Calculated properties

With r2SCAN+rVV10, we obtain for Li$_{Ge}$ in cristobalite-like germanium diselenide [#122] (remark: this charge state isn't settled) a net atomic charge of Li from Bader analysis, defect charge state +3 of 0.90 e, a net atomic charge of Li from Bader analysis, defect charge state +2 of 0.89 e, a net atomic charge of Li from Bader analysis, defect charge state +1 of 0.89 e, a net atomic charge of Li from Bader analysis, defect charge state 0 of 0.89 e, a net atomic charge of Li from Bader analysis, defect charge state -1 of 0.88 e and a net atomic charge of Li from Bader analysis, defect charge state -3 of 0.87 e.

Calculations on amorphous Ru$_{24}$Ta$_{36}$C$_{40}$ (a-Ru$_{24}$Ta$_{36}$C$_{40}$) (prepared by the melt-quenching technique) with PBEsol (remark: some light atoms bonded to each other; one sample is partly crystalline; a learned potential made the glass) yield a density of 13.0 g/cc.